First-principles data

According to HSE06 ΔSCF on r2SCAN geometries, an O atom (neighbours Ga at 1.89 Å (which has 5 O), In at 2.17 Å (6 O), In at 2.24 Å (6 O), In at 2.36 Å (6 O)) in amorphous InGaZnO4 generated with a cooling rate of 3 K/ps (non-defective cell, melt-quench realization 4) (remark: not checked against measurements; a learned potential made the glass) has a ΔBE(O 1s) relative to the O mean in the defect-free film of 0.06 eV.